DFT results

F8InLi2Ni [No. 65] was studied in DFT (PBEsol), where its magnetic moment equals 0.1 Bohr magnetons per atom.